First-principles data

According to PBEsol on HSE06 geometries, a nitrogen–silicon defect pair (N_O–Si_Zr) in monoclinic zirconia in No. 14 (charge +2, spin 1/2, on the O site with 3 Zr at a mean 2.09 Å, about C1 symmetry, nucleus: Zr with 6 O at 2.05 to 2.28 Å and 1 N at 2.24 Å, 2.24 Å from the atom with the most spin) (remark: the isotropic part lacks core polarization) has a b(⁹¹Zr) (axial hf coupling, A∥ = a + 2b) of 0.55 MHz.

According to PBEsol on HSE06 geometries, a lanthanum–strontium defect pair (La_Zr–Sr_Hf) in HZO in No. 7 (polar orthorhombic phase, Hf and Zr in alternate (001) planes, charge 0, spin 1/2, about C1 symmetry, nucleus: Zr with 8 O at 2.03 to 2.59 Å, 2.2 Å from the atom with the most spin) (remark: the defect's images may have set the spin's place; the isotropic part lacks core polarization) has a b(⁹¹Zr) (axial hf coupling, A∥ = a + 2b) of 0.35 MHz.